Calculated properties

[MS-B86bl] tetragonal Sr₂Pd₃CuBi₄ in P4̄m2: DOS near E_F (about ±0.2 eV) = 0.432 states/eV per atom
[BEEF-vdW] tetragonal La₂HfRh₄Si₃ in P4̄m2: DOS near E_F (about ±0.2 eV) = 0.507 states/eV per atom
[r²SCAN] tetragonal CuAl₈ in I4/mmm, +2% biaxial strain in the (001) plane, other dimensions held: DOS near E_F (about ±0.2 eV) = 0.317 states/eV per atom, mean in-plane stress (negative in compression) = 4.467 GPa
[GGA-PBEsol] orthorhombic ordered Mg₁.₅Zn₀.₅Au in Cmmm: DOS near E_F (about ±0.2 eV) = 0.266 states/eV per atom
[r2SCAN+D4] tetragonal AgCu₂BiSe₄ in I4̄2m: DOS near E_F (about ±0.2 eV) = 0.550 states/eV per atom
[GGA-PBEsol] TiAgCoCu in Pmmm, on the lattice of TiRhCoCu: DOS near E_F (about ±0.2 eV) = 1.073 states/eV per atom, average electron speed at the Fermi level = 2.018 10⁵ m/s, largest local magnetic moment (spin contribution) = 0.000 μ_B
[r²SCAN] orthorhombic RhAgCu₅Al in Pmm2: DOS near E_F (about ±0.2 eV) = 0.379 states/eV per atom
[WC] WMo2Ru3 in P-6m2: DOS near E_F (about ±0.2 eV) = 0.894 states/eV per atom
[HSE] tetragonal ErZrBi in P4/nmm, at 4.5 GPa (remark: doubtful): DOS near E_F (about ±0.2 eV) = 1.168 states/eV per atom
[r²SCAN] monoclinic In₂ZnTe₂ in P2₁/m: DOS near E_F (about ±0.2 eV) = 0.326 states/eV per atom
[r²SCAN] orthorhombic VPd₂ in Immm, +2% biaxial strain in the (010) plane, other dimensions held: DOS near E_F (about ±0.2 eV) = 0.861 states/eV per atom, average electron speed at the Fermi level = 3.876 10⁵ m/s, energy relative to the unstrained structure = 14.37 meV atom⁻¹, mean in-plane stress (negative in compression) = 7.673 GPa
[HSE12] tetragonal ZrNi₂Si₂ in I4/mmm, +2% biaxial strain in the (100) plane: DOS near E_F (about ±0.2 eV) = 0.331 states/eV per atom, energy relative to the unstrained structure = 10.23 meV atom⁻¹, mean in-plane stress (negative in compression) = 5.811 GPa
[HSE] CdI2-type palladium ditelluride, +1.5% biaxial strain in the (10-10) plane: DOS near E_F (about ±0.2 eV) = 0.368 states/eV per atom, average electron speed at the Fermi level = 6.533 10⁵ m/s, energy relative to the unstrained structure = 3.385 meV atom⁻¹, mean in-plane stress (negative in compression) = 1.439 GPa
[r²SCAN] monoclinic MgAl in C2/m: DOS near E_F (about ±0.2 eV) = 0.385 states/eV per atom
[GGA-PBEsol] trigonal Ru₃RhCo₆ in P3m1 (remark: doubtful): DOS near E_F (about ±0.2 eV) = 1.006 states/eV per atom, spin polarisation of the electronic states near the Fermi level = -14.20 %, largest local magnetic moment (spin contribution) = 1.680 μ_B
[DFT-LDA] orthorhombic Pt₅Cu in Cmmm: DOS near E_F (about ±0.2 eV) = 1.057 states/eV per atom
[DFT-LDA] monoclinic Ta₂MoS₅Se in Cm, +3% shear strain between [100] and [010]: DOS near E_F (about ±0.2 eV) = 0.619 states/eV per atom
[TASK] orthorhombic plutonium in Fddd: DOS near E_F (about ±0.2 eV) = 1.916 states/eV per atom, average electron speed at the Fermi level = 2.669 10⁵ m/s
[MS2] orthorhombic RuNi₃Ge₂Si₂ in Amm2: DOS near E_F (about ±0.2 eV) = 0.187 states/eV per atom
[r²SCAN] Zr3Ta3In2 in I4mm: DOS near E_F (about ±0.2 eV) = 0.744 states/eV per atom, Voigt–Reuss–Hill shear modulus = 54.79 GPa, Young's modulus E in the Hill approximation = 143.4 GPa, C11 = 227.0 GPa, C12 = 69.58 GPa, C13 = 98.91 GPa
[DFT-LDA] Y4O3 in I4/mmm: DOS near E_F (about ±0.2 eV) = 0.615 states/eV per atom
[DFT-LDA] Mo3Co2NiSi3 in P3m1: DOS near E_F (about ±0.2 eV) = 0.605 states/eV per atom
[r²SCAN] tetragonal ZrVCu₂Ga₄ in P4mm, +3% uniaxial strain along [100]: DOS near E_F (about ±0.2 eV) = 0.505 states/eV per atom, energy relative to the unstrained structure = 6.353 meV atom⁻¹, longitudinal stress in uniaxial tension (+) or compression (−) = 4.515 GPa
[HISS] 1T-titanium(IV) telluride, +1% uniaxial strain along [11-20]: DOS near E_F (about ±0.2 eV) = 0.235 states/eV per atom, average electron speed at the Fermi level = 4.436 10⁵ m/s
[SOGGA] Ni2Cu2InSn in P-6m2: DOS near E_F (about ±0.2 eV) = 0.343 states/eV per atom
[rMS-RPBEl] hcp nickel, +2.25% shear strain between [0001] and [1-100]: DOS near E_F (about ±0.2 eV) = 1.204 states/eV per atom, average electron speed at the Fermi level = 3.285 10⁵ m/s, spin polarisation of the electronic states near the Fermi level = -73.25 %, largest local magnetic moment (spin contribution) = 0.713 μ_B, energy relative to the unstrained structure = 1.206 meV atom⁻¹, tangential stress = 1.599 GPa; vs observed: unstrained Ni (fcc, Fm-3m): ordered moment 0.6 μB (for Ni, 0 K, neutron diffraction)
[WC] tetragonal TaCo₄Al₃ in P4/mmm: DOS near E_F (about ±0.2 eV) = 0.414 states/eV per atom
[GGA-PBEsol] VMoP2 in P63/mmc, on the lattice of MnMoP2: DOS near E_F (about ±0.2 eV) = 0.549 states/eV per atom, Voigt–Reuss–Hill shear modulus = 142.4 GPa, Young's modulus E in the Hill approximation = 358.4 GPa, C11 = 333.3 GPa, C12 = 132.9 GPa, C13 = 228.1 GPa
[N12] rhombohedral Zr₃CrSe₆ in R3̄: DOS near E_F (about ±0.2 eV) = 0.457 states/eV per atom, spin polarisation of the electronic states near the Fermi level = 4.51 %, largest local magnetic moment (spin contribution) = 2.286 μ_B
[HSE12s] bcc metallic silver, +2.4% uniaxial strain along [001]: DOS near E_F (about ±0.2 eV) = 0.243 states/eV per atom, average electron speed at the Fermi level = 16.03 10⁵ m/s
[TM] trigonal NaCu₂LaP₂ in P3̄m1: DOS near E_F (about ±0.2 eV) = 0.140 states/eV per atom
[r2SCAN+rVV10] orthorhombic CoPd₄In in Cmmm: DOS near E_F (about ±0.2 eV) = 0.391 states/eV per atom, spin polarisation of the electronic states near the Fermi level = -17.77 %, largest local magnetic moment (spin contribution) = 2.198 μ_B